HSE06 on r²SCAN geometries predicts that an O atom (bonded to 4 In; 2.48 Å from the defect) at an O vacancy (charge +2; the missing O was bonded to 4 In; nearest metals In at 2.1 Å, In at 2.1 Å, In at 2.6 Å, In at 3.0 Å and In at 3.5 Å) in amorphous In2O3 (remark: such values missed their lab check; a learned potential made the glass) has an oxygen-17 quadrupolar coupling C_Q of 4.06 MHz.
HSE06 on r²SCAN geometries gives an O atom (bonded to 3 Ga; 3.08 Å from the defect) at an O vacancy (charge +2; the missing O was bonded to 1 In and 2 Ga; nearest metals In at 2.4 Å, Ga at 2.5 Å, Ga at 2.6 Å, Ga at 2.8 Å and Ga at 3.2 Å) in In-Ga-O in the amorphous phase (In:Ga at. ratio 1:2) (remark: such values missed their lab check; a learned potential made the glass; includes a lasting rearrangement of the glass) an oxygen-17 quadrupolar coupling C_Q of 5.95 MHz.
DFT-r2SCAN gives an O atom (bonded to 2 In and 2 Zn at 2.09 to 2.17 Å) in In-Zn-O in the amorphous phase (In:Zn at. ratio 5:1) (sample 3, generated by quenching, no defect introduced) (remark: such values missed their lab check; a learned potential made the glass) an oxygen-17 quadrupolar coupling C_Q of 3.07 MHz and an electric field gradient asymmetry parameter of 0.79.
HSE06 on r²SCAN geometries gives an O atom (bonded to 2 Ga and 2 Zn; 3.23 Å from the defect) at an O vacancy holding one H (charge -1; as H on metal; the missing O was bonded to 4 Zn; nearest metals Zn at 1.6 Å, Zn at 1.7 Å, Zn at 1.7 Å, Zn at 2.2 Å and Zn at 3.5 Å) in Ga-Zn-O in the amorphous phase (Ga:Zn at. ratio 1:5) (remark: such values missed their lab check; a learned potential made the glass; metals trap two of the electrons, and in HSE06 such forms are almost never as stable as charge +1) an oxygen-17 quadrupolar coupling C_Q of 2.51 MHz.
LAK on r²SCAN geometries gives an O atom (of a hydroxyl; neighbours In at 2.19 Å (which has 6 O), In at 2.39 Å (6 O), In at 2.42 Å (6 O); H at 0.972 Å; 0.97 Å from the defect) at interstitial H (charge -1; as a hydroxyl; nearest metals In at 2.5 Å, In at 2.6 Å, In at 2.7 Å, In at 2.7 Å and In at 3.0 Å) in amorphous In-Ga-Zn oxide (In:Ga:Zn = 10:1:1) (remark: such values missed their lab check; a learned potential made the glass; it may ionize in a larger cell; metals trap two of the electrons, and in HSE06 such forms are almost never as stable as charge +1; includes a lasting rearrangement of the glass; the sign means little, as η is near 1) an oxygen-17 quadrupolar coupling C_Q of -6.35 MHz and an electric field gradient asymmetry parameter of 0.83.
DFT-r2SCAN predicts that an O atom (bonded to 2 In and 2 Zn; 2.87 Å from the defect) at an O vacancy with one H 2.7 Å away (charge -1; as H on metal; the missing O was bonded to 3 In and 1 Zn; the metals nearest to the vacant site are In at 1.5 Å, In at 2.1 Å, Zn at 2.2 Å, In at 2.4 Å and In at 3.7 Å) in In-Zn-O in the amorphous phase (In:Zn at. ratio 2:1) (remark: such values missed their lab check; a learned potential made the glass; it may ionize in a larger cell; metals trap two of the electrons, and in HSE06 such forms are almost never as stable as charge +1; the sign means little, as η is near 1) has an oxygen-17 quadrupolar coupling C_Q of 2.46 MHz and an electric field gradient asymmetry parameter of 0.94.
LAK on r²SCAN geometries gives an O atom (bonded to 1 Ga and 2 Zn; to 2 Ga and 1 Zn without the defect; 3.64 Å from the defect) at interstitial H (charge +1; as a hydroxyl; nearest metals Ga at 2.4 Å, Zn at 2.5 Å, Ga at 3.0 Å, Ga at 3.1 Å and Ga at 3.2 Å) in Ga-Zn-O in the amorphous phase (Ga:Zn at. ratio 5:1) (remark: such values missed their lab check; a learned potential made the glass) an oxygen-17 quadrupolar coupling C_Q of 4.23 MHz.
HSE06 on r²SCAN geometries predicts that an O atom (bonded to 2 In, 1 Ga and 1 Zn; 2.73 Å from the defect) at interstitial H (charge -1; as H on metal; nearest metals Ga at 1.6 Å, Zn at 1.8 Å, Ga at 2.8 Å, Ga at 2.9 Å and In at 3.1 Å) in a-InGaZnO (In:Ga:Zn = 1:4:1) (remark: such values missed their lab check; a learned potential made the glass; usually not the lowest form at this charge; includes a lasting rearrangement of the glass) has an oxygen-17 quadrupolar coupling C_Q of 3.02 MHz.
HSE06 on r²SCAN geometries predicts that an O atom (bonded to 4 In; 2.84 Å from the defect) at an O vacancy with one H 2.8 Å away (charge -1; as H on metal; the missing O was bonded to 3 In; the metals nearest to the vacant site are In at 1.6 Å, In at 1.8 Å, In at 2.3 Å, In at 3.2 Å and Ga at 3.6 Å) in a-InGaZnO (In:Ga:Zn = 3:1:1) (remark: such values missed their lab check; a learned potential made the glass; it may ionize in a larger cell; metals trap two of the electrons, and in HSE06 such forms are almost never as stable as charge +1) has an oxygen-17 quadrupolar coupling C_Q of 2.28 MHz.
DFT-r2SCAN predicts that an O atom (bonded to 3 Ga at 1.84 to 1.93 Å) (the lower in coupling of 2 such) in amorphous Ga₂O₃ (a-Ga₂O₃) (sample 7, generated by quenching, no defect introduced) (remark: such values missed their lab check; a learned potential made the glass) has an oxygen-17 quadrupolar coupling C_Q of 5.35 MHz and an electric field gradient asymmetry parameter of 0.49.
HSE06 on r²SCAN geometries gives an O atom (neighbours Ga at 1.77 Å (which has 4 O), Zn at 1.97 Å (3 O), Zn at 2.01 Å (5 O); 2.84 Å from the defect) at interstitial H (charge -1; as H on metal; nearest metals Zn at 1.7 Å, Zn at 1.7 Å, Zn at 3.2 Å, Ga at 3.3 Å and Ga at 3.3 Å) in Ga-Zn-O in the amorphous phase (Ga:Zn at. ratio 1:1) (remark: such values missed their lab check; a learned potential made the glass; usually not the lowest form at this charge; the sign means little, as η is near 1) an oxygen-17 quadrupolar coupling C_Q of -3.45 MHz and an electric field gradient asymmetry parameter of 0.95.
DFT-r2SCAN gives an O atom (bonded to 1 In and 2 Zn; to 2 In and 1 Zn without the defect; 2.73 Å from the defect) at interstitial H (charge -1; as a hydroxyl; nearest metals Zn at 2.5 Å, In at 2.8 Å, Zn at 2.9 Å, Zn at 3.1 Å and In at 3.1 Å) in In-Zn-O in the amorphous phase (In:Zn at. ratio 1:2) (remark: such values missed their lab check; a learned potential made the glass; it may ionize in a larger cell; metals trap two of the electrons, and in HSE06 such forms are almost never as stable as charge +1) an oxygen-17 quadrupolar coupling C_Q of 4.35 MHz and an electric field gradient asymmetry parameter of 0.37.
LAK on r²SCAN geometries gives an O atom (bonded to 1 In and 3 Zn; 3.31 Å from the defect) at an O vacancy (charge 0; the missing O was bonded to 1 In, 1 Ga and 1 Zn; nearest metals Ga at 1.7 Å, Zn at 1.7 Å, In at 2.2 Å, In at 3.0 Å and Zn at 3.3 Å) in a-InGaZnO (In:Ga:Zn = 2:1:3) (remark: such values missed their lab check; a learned potential made the glass) an oxygen-17 quadrupolar coupling C_Q of -1.46 MHz.
DFT-r2SCAN gives an O atom (bonded to 2 In, 1 Ga and 1 Zn; 2.34 Å from the defect) at interstitial H (charge +1; as a hydroxyl; nearest metals Zn at 2.3 Å, Ga at 2.5 Å, Zn at 2.5 Å, In at 2.7 Å and Ga at 2.9 Å) in a-InGaZnO (In:Ga:Zn = 2:1:2) (remark: such values missed their lab check; a learned potential made the glass) an oxygen-17 quadrupolar coupling C_Q of 2.25 MHz and an electric field gradient asymmetry parameter of 0.80.
LAK on r²SCAN geometries gives an O atom (bonded to 2 Ga and 1 Zn; 3.01 Å from the defect) at an O vacancy (charge +2; the missing O was bonded to 2 Ga and 1 Zn; nearest metals Ga at 2.0 Å, Zn at 2.5 Å, Zn at 3.1 Å, Ga at 3.2 Å and Zn at 3.4 Å) in a-InGaZnO (In:Ga:Zn = 1:3:6) (remark: such values missed their lab check; a learned potential made the glass; includes a lasting rearrangement of the glass) an oxygen-17 quadrupolar coupling C_Q of 4.07 MHz.
HSE06 on r²SCAN geometries gives an O atom (bonded to 2 In and 2 Zn; 3.23 Å from the defect) at an O vacancy holding one H (charge -1; as H on metal; the missing O was bonded to 1 In and 3 Zn; nearest metals Zn at 1.9 Å, Zn at 2.1 Å, Zn at 2.1 Å, In at 2.2 Å and Zn at 3.1 Å) in In-Zn-O in the amorphous phase (In:Zn at. ratio 1:3) (remark: such values missed their lab check; a learned potential made the glass; it may ionize in a larger cell; metals trap two of the electrons, and in HSE06 such forms are almost never as stable as charge +1) an oxygen-17 quadrupolar coupling C_Q of -1.76 MHz.